{"compound": "Sc3Zr2N4", "space_group": "R-3m", "method": "DFT (r2SCAN)", "clean-limit London penetration depth (r2SCAN, with any spin-orbit correction) [nm]": 66, "r2SCAN superconducting coherence length in the clean limit, including any spin-orbit correction [nm]": 870, "r2SCAN λ⟨ω²⟩ with spin-orbit correction where applied [meV²]": 669, "Allen-Dynes logarithmic average frequency ωln (r2SCAN, any SOC correction included) [meV]": 34.6}
{"compound": "monoclinic ZnCa4Si7", "space_group": "C2, no. 5", "method": "DFT (r2SCAN)", "clean-limit London penetration depth (r2SCAN, with any spin-orbit correction) [nm]": 68, "r2SCAN superconducting coherence length in the clean limit, including any spin-orbit correction [nm]": 1815, "r2SCAN λ⟨ω²⟩ with spin-orbit correction where applied [meV²]": 255, "Allen-Dynes logarithmic average frequency ωln (r2SCAN, any SOC correction included) [meV]": 20.4}
{"compound": "Ba2ZnGa7", "space_group": "P-4m2", "method": "DFT (r2SCAN)", "clean-limit London penetration depth (r2SCAN, with any spin-orbit correction) [nm]": 60, "r2SCAN superconducting coherence length in the clean limit, including any spin-orbit correction [nm]": 6035, "r2SCAN λ⟨ω²⟩ with spin-orbit correction where applied [meV²]": 81, "Allen-Dynes logarithmic average frequency ωln (r2SCAN, any SOC correction included) [meV]": 12.3}
{"compound": "orthorhombic Sc2Si3", "space_group": "Fdd2, no. 43", "method": "DFT (r2SCAN)", "clean-limit London penetration depth (r2SCAN, with any spin-orbit correction) [nm]": 79, "r2SCAN superconducting coherence length in the clean limit, including any spin-orbit correction [nm]": 2317, "r2SCAN λ⟨ω²⟩ with spin-orbit correction where applied [meV²]": 295, "Allen-Dynes logarithmic average frequency ωln (r2SCAN, any SOC correction included) [meV]": 24.5}
{"compound": "YSc4O", "space_group": "Cmcm", "method": "DFT (r2SCAN)", "clean-limit London penetration depth (r2SCAN, with any spin-orbit correction) [nm]": 105, "intrinsic coherence length ξ0 [nm]": 331, "r2SCAN λ⟨ω²⟩ with spin-orbit correction where applied [meV²]": 180, "Allen-Dynes logarithmic average frequency ωln (r2SCAN, any SOC correction included) [meV]": 15.7}
{"compound": "Sc3AsSe2", "space_group": "Immm", "method": "DFT (r2SCAN)", "clean-limit London penetration depth (r2SCAN, with any spin-orbit correction) [nm]": 49, "intrinsic coherence length ξ0 [nm]": 3604, "r2SCAN λ⟨ω²⟩ with spin-orbit correction where applied [meV²]": 163, "Allen-Dynes logarithmic average frequency ωln (r2SCAN, any SOC correction included) [meV]": 18.9}
{"compound": "Nb3C", "space_group": "Pmmn", "method": "DFT (r2SCAN)", "clean-limit London penetration depth (r2SCAN, with any spin-orbit correction) [nm]": 59, "r2SCAN superconducting coherence length in the clean limit, including any spin-orbit correction [nm]": 2728, "product λ⟨ω²⟩ of EPC constant and mean square phonon frequency [meV²]": 337, "Allen-Dynes logarithmic average frequency ωln (r2SCAN, any SOC correction included) [meV]": 21.4}